DFT results

formula & space group & system & functional & remark & result \\
\hline
amorphous Nb2O5 & - & reaction Nb-O + HF → Nb-F + H-O of one molecule with one Nb-O bond, at one 1.88 Å bond picked for a low product, with the attacked Nb bonded to 5 O, and the leaving O to 2 Nb at an angle of 99° to the bond & PBE0-D3(BJ) on r2SCAN+rVV10 geometries & a learned potential made the glass & calculated gap of the cell at Γ (before the molecule comes) 4.87 eV \\
wurtzite ZnO & P6$_3$mc, hexagonal & Ru atom occupying a Zn lattice site, M$_{tot}$ = 5 μ_B at q = +1, M$_{tot}$ = 4 μ_B at q = 0 & r2SCAN + one-dimensional multiphonon theory with HSE06 coupling & one charge would lose its carrier to a band; the carrier changes its orbital on the way; such values missed their lab check badly, and real capture can be far faster & direct multiphonon capture cross-section at 300 K (hole capture at charge 0) 2.1e-18 cm² \\
uncovered amorphous Al$_2$O$_3$ surface & - & top Al atom (originally bonded to 3 O) carrying 3 Cl and 1 PMe3 (the surface has 3 H on its O atoms), lateral cell area of 1.11 nm² & r2SCAN+rVV10 & a state may be metastable; one patch of a glass that a learned potential made & outward displacement of the Al atom 1.07 Å; number of the Al atom's remaining bonds to the surface 2 \\
freestanding HfO$_2$ membrane with (100) faces and 6 cation layers, derived from the polar oIII polymorph (Pca2_1) & - & polar c axis, 1×2 cell, bare, Si-doped with 1 Si replacing Hf per 51 Å² cell, dopants in the second cation layer & LDA on r2SCAN+rVV10 geometries & the same calculation in r2SCAN+rVV10 missed its lab check; the doped film is only metastable; includes the doped film's leaving its phase with the dopants in the middle & segregation energy from the film's middle (negative if favorable) 0.250 eV per Si \\
the reaction Ni(CH3)Cl* + H* → NiCl* + CH4* on Al-terminated NiAl(100) & - & - & harmonic transition-state theory on r2SCAN+rVV10//rev-vdW-DF2 & the same calculation in rev-vdW-DF2 missed its lab check on barriers & log10 of the forward rate constant in s⁻¹ (200 °C, per site at unit coverages) 1.0; log10 of the forward rate constant in s⁻¹ (300 °C, per site at unit coverages) 3.2; log10 of the forward rate constant in s⁻¹ (400 °C, per site at unit coverages) 4.8; log10 of the backward rate constant in s⁻¹ (300 °C, per site at unit coverages) 7.3 \\
a-Si:H supercell of composition H$_{12}$Si$_{108}$ (hydrogen atomic fraction 10%) & - & reaction Si-H + H2S → Si-SH + H2 of one molecule with one Si-H bond, reacting bond 1.5 Å long, chosen for a low transition-state energy, attacked atom Si bonded to 1 H and 3 Si, leaving atom H bonded to 1 Si & r2SCAN+rVV10 & a learned potential made the glass & calculated gap of the cell at Γ (before the molecule comes) 1.17 eV; calculated gap of the cell at Γ (with the molecule beside it, before it reacts) 1.12 eV; calculated gap of the cell at Γ (in the product) 1.15 eV \\
SiH$_3$N(CH$_3$)$_2$(ads) → N(CH$_3$)$_2$(ads) + SiH$_3$(ads) on the Si-terminated (110) surface of Mo$_3$Si at a PF$_3$ precoverage of 3.7 nm⁻² & - & simulation cell of 1.35 nm² in the surface plane & harmonic transition-state theory on RPBE//rev-vdW-DF2 & may be too fast, as any rise to the separated fragments isn't counted & log10 of the reaction probability per collision from the gas (300 °C, if the layer doesn't block it) -22.0 \\
amorphous In-Ga-Zn-O (In:Ga:Zn = 1:3:2) & - & O atom (bonded to 2 Ga and 1 Zn; 3.82 Å from the defect) at an O vacancy (charge 0; the missing O was bonded to 1 In, 2 Ga and 1 Zn; nearest metals In at 1.6 Å, Ga at 2.0 Å, Zn at 2.1 Å, Ga at 2.2 Å and Zn at 3.6 Å) & HSE06 on r2SCAN geometries & such values missed their lab check; a learned potential made the glass & quadrupole coupling C_Q of ¹⁷O 6.24 MHz \\
amorphous oxide of Ga and Zn in the atomic ratio 1:5 & - & O atom (bonded to 3 Zn; to 1 Ga and 3 Zn without the defect; 1.56 Å from the defect) at interstitial H (charge +1; as a hydroxyl; nearest metals Zn at 2.4 Å, Zn at 2.5 Å, Zn at 2.5 Å, Zn at 2.6 Å and Zn at 2.8 Å) & DFT (r2SCAN) & such values missed their lab check; a learned potential made the glass; includes a lasting rearrangement of the glass & quadrupole coupling C_Q of ¹⁷O 3.56 MHz; field-gradient asymmetry η 0.33 \\
second transition state (TS2) in the mechanism by which H3PO4 cleaves the Al–O bond of AlCl2(H2O)-OAl(OH)2(H2O) (a cluster representing Al2O3) in water & - & 3 further explicit waters, etchant at 1 mol/L, a path on which the metal first binds the new group; at this point: Al-O breaks & B3LYP-D4/C-PCM & - & Al-O distance (bond to the leaving group) 2.576 Å; magnitude of the imaginary frequency 97 cm-1 \\
OH-terminated anatase TiO$_2$(001) (4.7 terminal OH nm⁻²) & - & C atom (bonded to 2 H, C and S) of intact adsorbed HexSH, 0.78 nm⁻² coverage & PBEsol ΔSCF on r2SCAN+rVV10 geometries & its lab check passed, but had no case like this; the real surface's full reconstruction is left out & core-level C 1s binding energy (from the vacuum level of the adsorbate-free surface, calibrated to one measured line) 290.88 eV \\
4H-SiC & P63mc & Si on C's site next to interstitial O, on the hexagonal site of C, net spin 0 μB at charge +2 and 1 μB at charge +1, in a metastable form at charge +1 & HISS + one-dimensional multiphonon theory with HSE06 coupling & one charge is never the lowest (negative U); the carrier changes its orbital on the way; depends on where the coupling is taken; such values missed their lab check badly, and real capture can be far faster & direct multiphonon capture cross-section at 300 K (hole capture at charge +1) 4.2e-18 cm² \\